Relaxed structures from a DFT study of Mg on Hf's site next to Ta on Hf's site in HfZrO4 (Pc); polar orthorhombic phase, Hf and Zr in alternate (001) planes

They can include metastable forms, forms that only their symmetry keeps from distorting, and reference structures, such as a clean host or a free molecule. Many lattices were held, and may come from another functional. Learned potentials proposed many of the starting structures, and made any amorphous part.

A supercell with the defect (22 Hf, 1 Mg, 96 O, 1 Ta and 24 Zr atoms, charge -2, net moment 1 μB), relaxed in HSE06:
144
Lattice="-5.2731 -10.1022 5.0861 -5.25 5.0511 -10.1482 5.2808 -5.0511 -10.1641" pbc="T T T"
Zr -0.131 -1.117 -17.834
O -1.405 -4.876 -16.488
O -1.378 0.195 -16.495
O -0.713 -2.2 -15.987
Hf -2.445 -6.248 -15.229
Hf 0.192 -3.859 -15.235
Hf -2.418 -1.168 -15.236
Mg -5.021 -8.844 -15.112
O -3.807 -5.223 -13.967
O -1.168 -4.863 -13.96
O -3.8 -0.179 -13.962
O -1.171 0.177 -13.969
O -1.904 -7.231 -13.43
O -4.543 -2.872 -13.418
O 0.708 -2.867 -13.439
O -1.915 -2.18 -13.437
O -4.519 -7.9 -13.294
Zr -2.801 -8.916 -12.691
Zr -5.403 -6.251 -12.672
Zr -0.137 -6.238 -12.686
Zr -2.768 -3.869 -12.688
Zr 2.496 -3.883 -12.675
Zr -0.134 -1.185 -12.688
Zr -2.78 1.193 -12.676
O 3.747 -5.037 -11.499
O -4.037 -10.289 -11.399
O -1.398 -9.918 -11.406
O -4.03 -5.234 -11.4
O 1.197 -5.229 -11.404
O -1.411 -4.873 -11.408
O -4.035 -0.188 -11.405
O -1.402 0.175 -11.416
O -0.713 -7.249 -10.864
O -3.343 -2.855 -10.873
O 1.9 -2.857 -10.884
O -5.969 -2.202 -10.865
O -0.718 -2.207 -10.885
O -3.337 2.176 -10.851
O -3.321 -7.926 -10.813
O -5.964 -7.23 -10.829
Hf 0.187 -3.886 -10.156
Hf -2.442 -1.177 -10.151
Hf -2.433 -11.276 -10.146
Hf -5.066 -8.921 -10.143
Hf 0.196 -8.926 -10.137
Hf -2.44 -6.234 -10.139
Ta 2.853 -6.214 -10.137
Hf -5.081 -3.882 -10.138
Hf -5.074 1.175 -10.136
O -3.817 -10.283 -8.883
O -1.179 -9.939 -8.876
O 1.417 -5.28 -8.883
O -3.816 -5.232 -8.878
O -6.443 -4.883 -8.876
O -1.192 -4.871 -8.883
O 4.02 -4.835 -8.904
O -3.815 -0.184 -8.88
O -6.444 0.183 -8.873
O -1.183 0.176 -8.901
O -1.933 -12.297 -8.365
O 3.33 -7.206 -8.406
O 0.719 -2.882 -8.365
O -1.914 -2.184 -8.36
O -4.559 -7.928 -8.325
O 0.704 -7.931 -8.332
O -7.193 -7.229 -8.33
O -1.92 -7.227 -8.332
O -4.546 -2.871 -8.346
O -7.172 -2.187 -8.348
O -4.568 2.185 -8.346
Zr 2.504 -3.892 -7.66
Zr -2.775 -8.925 -7.606
Zr 2.486 -8.913 -7.612
Zr -5.419 -6.236 -7.593
Zr -0.144 -6.233 -7.604
Zr -8.09 -3.863 -7.551
Zr -2.777 -3.865 -7.606
Zr -5.418 -1.19 -7.596
Zr -0.138 -1.188 -7.628
Zr -2.789 1.202 -7.608
Zr -0.163 -11.345 -7.545
O -1.407 0.178 -6.35
O -4.043 -10.279 -6.335
O 1.216 -10.254 -6.341
O -1.414 -9.896 -6.321
O -9.255 -5.287 -6.347
O -4.031 -5.231 -6.325
O 1.237 -5.223 -6.336
O -6.651 -4.851 -6.319
O -1.402 -4.863 -6.328
O -4.049 -0.17 -6.327
O -0.763 -12.303 -5.834
O -3.348 -7.897 -5.791
O 1.913 -7.888 -5.806
O -5.994 -7.245 -5.793
O -0.711 -7.237 -5.783
O 1.928 -2.853 -5.795
O -8.605 -2.806 -5.838
O -3.347 -2.845 -5.809
O -5.962 -2.189 -5.783
O -0.708 -2.198 -5.821
O -3.347 2.196 -5.792
Hf -2.413 -11.311 -5.073
Hf -5.08 -8.918 -5.071
Hf 0.182 -8.922 -5.073
Hf -7.754 -6.191 -5.072
Hf -2.443 -6.22 -5.062
Hf -5.077 -3.873 -5.064
Hf 0.201 -3.858 -5.066
Hf -2.437 -1.173 -5.07
O -3.832 -10.279 -3.817
O -1.19 -9.919 -3.812
O -9.084 -5.249 -3.768
O -3.819 -5.22 -3.8
O -6.46 -4.87 -3.807
O -1.178 -4.884 -3.811
O -3.816 -0.182 -3.803
O -1.182 0.186 -3.826
O -4.561 -7.915 -3.277
O -7.195 -7.232 -3.26
O -1.926 -7.236 -3.273
O -4.56 -2.864 -3.277
O 0.705 -2.872 -3.261
O -1.914 -2.208 -3.323
O -1.944 -12.254 -3.244
Zr -2.787 -8.929 -2.543
Zr -5.429 -6.229 -2.526
Zr -0.155 -6.239 -2.53
Zr -2.779 -3.84 -2.511
Zr -0.142 -1.15 -2.494
O -4.047 -10.283 -1.268
O -1.421 -4.889 -1.252
O -1.423 -9.908 -1.246
O -4.057 -5.221 -1.243
O -3.36 -7.896 -0.744
O -5.996 -7.254 -0.731
O -3.366 -2.818 -0.743
O -0.743 -2.232 -0.722
Hf -2.457 -11.275 0.015
Hf -5.085 -8.928 -0.003
Hf -2.46 -6.238 0.02
O -3.84 -10.268 1.25
O -3.803 -5.206 1.268
O -4.56 -7.902 1.759
